First-principles data

When Ga₄Al₂P₃As₃ (space group Pm) is calculated with r²SCAN+D3(BJ) (remark: doubtful: it includes the strain energy of another functional's geometry), the formation energy is -0.53 eV per atom.

When MnFe₅CoGe (space group P2/m) (P2/m order with 32% unlike pairs) is calculated with HSE06 (remark: doubtful: it includes the strain energy of another functional's geometry), the formation energy is 0.00 eV per atom.

We ran r²SCAN on Ta₇Fe₆ (space group R-3m) (remark: doubtful: it includes the strain energy of another functional's geometry) and found that its formation energy is -0.04 eV per atom.

We ran PBEsol on In3Al2N2P3 (space group R3m) and found that its formation energy is -0.24 eV per atom.

When TaCoPtAl₅ (space group Pmm2) is calculated with r²SCAN+rVV10, the formation energy is -0.46 eV per atom.

We ran HSE06 on Sc4CoAg2Ga (space group R-3m) and found that its formation energy is -0.31 eV per atom.

When Cu₂Zn₃Ga₃ (space group R32) is calculated with PBEsol, the formation energy is -0.01 eV per atom.

We ran r²SCAN+D3(BJ) on Mg₂Ga₂Te₂Se₃ (space group P-3m1) and found that its formation energy is -0.80 eV per atom.